Within transition-state theory on rev-vdW-DF2//r2SCAN+rVV10, the reaction [C5H7O2]* + MoCp2H2 → H* + [C5H7O2]MoH(C5H5)2 (MoCp2H2 = bis(cyclopentadienyl)dihydridomolybdenum) at a full inhibitor layer of acetylacetone (enol) (bound by Hacac + NH2* → C5H7O2* + NH3; 3.4 per nm²), less one molecule per cell, on non-crystalline Si3N4 with 4.3 surface NH2 and 4.3 surface NH per square nanometer (1.16 nm² surface unit cell, gas-phase pressure of 10 Pa) (remark: not checked against measurements; a higher saddle may lie on the way; a spectator ligand has slipped on or left its metal; an unconfirmed saddle; its edge-sharing tetrahedra may be unusually reactive; one patch of a glass that a learned potential made; the separated products may be too high; the slab has a lower form; with estimated vibrations) is found to have a log10 of the net rate per site in s⁻¹, ignoring competing reactions (150 °C) of -48.6, a log10 of the net rate per site in s⁻¹, ignoring competing reactions (250 °C) of -39.7 and a log10 of the net rate per site in s⁻¹, ignoring competing reactions (350 °C) of -33.5.
The reaction O-[C3H9Si]* + Hf(NO3)4 → O-Hf(NO3)3* + [C3H9Si]NO3 at a full inhibitor layer of (dimethylamino)trimethylsilane (bound by SiMe3(NMe2) + H* → SiC3H9* + C2H7N; 2.8 per nm²), less one molecule per cell, on amorphous SiO2 surface with an OH density of 4.1 nm⁻² (1.45 nm² surface unit cell, gas-phase pressure of 10 Pa) was studied in transition-state theory on HSE06-D3(BJ)//r2SCAN+rVV10 (remark: not checked against measurements; one patch of a glass that a learned potential made; the slab has a lower form; with estimated vibrations), where its log10 of the net rate per site in s⁻¹, ignoring competing reactions (150 °C) equals -18.9, its log10 of the net rate per site in s⁻¹, ignoring competing reactions (250 °C) equals -15.9 and its log10 of the net rate per site in s⁻¹, ignoring competing reactions (350 °C) equals -13.8.
The reaction HfCpCl3 → C5H4Cl3Hf* + H* (by C-H scission; HfCpCl3 = trichloro(cyclopentadienyl)hafnium) at a full inhibitor layer of (dimethylamino)trimethylsilane (bound by SiMe3(NMe2) → SiC5H14N* + ½ H2; 1.9 per nm²) on clean Ru(0001) (1.57 nm² surface unit cell, gas-phase pressure of 10 Pa) was studied in transition-state theory on optB88-vdW//r2SCAN+rVV10 (remark: not checked against measurements; from a constrained structure, not a true saddle; the inhibitors move aside, over an unknown barrier; the top may be a constrained point on the way into the layer; with estimated vibrations), where its log10 of the net rate per site in s⁻¹, ignoring competing reactions (150 °C) equals -2.5, its log10 of the net rate per site in s⁻¹, ignoring competing reactions (250 °C) equals -2.4 and its log10 of the net rate per site in s⁻¹, ignoring competing reactions (350 °C) equals -2.3.
The reaction [C6H6N]* + HfCp(NMe2)3 → NMe2* + [C6H6N]Hf(C5H5)(NMe2)2 (HfCp(NMe2)3 = (cyclopentadienyl)tris(dimethylamido)hafnium) at a full inhibitor layer of aniline (bound by aniline + OH* → C6H6N* + H2O; 4.2 per nm²) on amorphous HfO2 surface with an OH density of 6.7 nm⁻² (1.19 nm² surface unit cell, gas-phase pressure of 10 Pa) was studied in transition-state theory on rev-vdW-DF2//r2SCAN+rVV10 (remark: not checked against measurements; from a constrained structure, not a true saddle; one patch of a glass that a learned potential made; the final products' energy is unknown; with estimated vibrations), where its log10 of the net rate per site in s⁻¹, ignoring competing reactions (150 °C) equals -43.2, its log10 of the net rate per site in s⁻¹, ignoring competing reactions (250 °C) equals -36.3 and its log10 of the net rate per site in s⁻¹, ignoring competing reactions (350 °C) equals -31.6.